According to r²SCAN-D4//ωB97X-D3(BJ), the gas-phase dissociative ionization e⁻ + Ga(C5Me5)Me2 → Ga(C5Me5)Me⁺ + CH3 + 2 e⁻ (remark: not checked against measurements) has a thermodynamic threshold energy at 0 K of 7.74 eV.
According to PBE0-D3(BJ)//ωB97X-D3(BJ), the gas-phase dissociative electron attachment e⁻ + WO2(OiPr)2 → WO(OiPr)2 + O⁻ (remark: not checked against measurements) has a thermodynamic threshold energy at 0 K of 5.59 eV.
At the r²SCAN-D4//ωB97X-D3(BJ) level, the gas-phase dissociative ionization e⁻ + CoS → Co⁺ + S + 2 e⁻ (remark: not checked against measurements) shows a thermodynamic threshold energy at 0 K of 11.93 eV.
According to ωB97M-V//ωB97X-D3(BJ), the gas-phase ion-pair formation e⁻ + W(NH3) → W⁻ + NH3⁺ + e⁻ (remark: not checked against measurements) has a thermodynamic threshold energy at 0 K of 10.24 eV.
According to PBE0-D3(BJ)//ωB97X-D3(BJ), electron-impact ion-pair formation from gas-phase CoHF giving CoH⁺ and F⁻ (remark: not checked against measurements) has a thermodynamic threshold energy at 0 K of 9.67 eV.
At the r²SCAN-D4//ωB97X-D3(BJ) level, electron-impact ion-pair formation from gas-phase SiFCl giving SiF⁺ and Cl⁻ (remark: not checked against measurements) shows a thermodynamic threshold energy at 0 K of 8.65 eV.
At the CCSD(T)//ωB97X-D3(BJ) level, electron-impact ion-pair formation from gas-phase AuBr2 giving AuBr⁺ and Br⁻ (remark: not checked against measurements) shows a thermodynamic threshold energy at 0 K of 8.60 eV.
According to PBE0-D3(BJ)//ωB97X-D3(BJ), the gas-phase ion-pair formation e⁻ + OtBu → tBu⁺ + O⁻ + e⁻ (parent molecule: tert-butoxyl radical) (remark: not checked against measurements) has a thermodynamic threshold energy at 0 K of 9.23 eV.
According to B2GP-PLYP-D3(BJ)//ωB97X-D3(BJ), dissociative electron attachment to gas-phase PCl2(NCO) forming NCO⁻ and PCl2 (remark: not checked against measurements) has a thermodynamic threshold energy at 0 K of 0.04 eV.
According to ωB97M-V//ωB97X-D3(BJ), the gas-phase ion-pair formation e⁻ + HfH(NMe2)3 → HfH(NMe2)2⁺ + NMe2⁻ + e⁻ (remark: not checked against measurements) has a thermodynamic threshold energy at 0 K of 9.57 eV.
According to PBE0-D3(BJ)//ωB97X-D3(BJ), the gas-phase dissociative ionization e⁻ + RuCp(CO)2 → Ru(CO)2 + Cp⁺ + 2 e⁻ (remark: not checked against measurements) has a thermodynamic threshold energy at 0 K of 12.31 eV.
At the PBE0-D3(BJ)//ωB97X-D3(BJ) level, ion-pair dissociation of gaseous GeBr into Ge⁺ and Br⁻ by electron impact (remark: not checked against measurements) shows a thermodynamic threshold energy at 0 K of 8.14 eV.